Computed values

When BeRh in Pm-3m is calculated with PBEsol, the volume is 10 Å³ per atom.